* RbLuSe₂ (R3̄m): GGA-PBEsol calculated bandgap energy 1.72 eV
* PbCdSe₂ (R3̄m): HSE calculated bandgap energy 0.91 eV
* RbOs₂O₆ beta-pyrochlore, uniaxially strained by +3% along [001]: GGA-PBE calculated bandgap energy 0.00 eV; vs measured: unstrained RbOs2O6 (Fd-3m): band gap 0 eV (a metal, no gap)
* Nb₂CN (Pmc2₁), at 4.5 gigapascals: r²SCAN calculated bandgap energy 0.00 eV
* SnZrReSe6 (P3m1): rev-vdW-DF2 calculated bandgap energy 0.00 eV
* TiSi₂O₆ (C222), biaxially strained by +3% in the (001) plane: HSE calculated bandgap energy 5.69 eV
* antifluorite lithium sulfide (Fm3̄m): RPBE calculated bandgap energy 3.55 eV
* BaPb (Cmcm): LDA calculated bandgap energy 0.00 eV
* AuCl, sheet: HSE calculated bandgap energy 3.45 eV
* Sr₄Bi₃ (I4̄3d), uniaxially strained by +2.4% along [111]: GGA-PBE calculated bandgap energy 0.00 eV
* W₂IrAg (Pmm2), at 6 gigapascals: LAK calculated bandgap energy 0.00 eV
* B-niobium pentoxide: PBE0@PBE calculated bandgap energy 5.27 eV; vs measured: Nb2O5 (amorphous): band gap 3.4 eV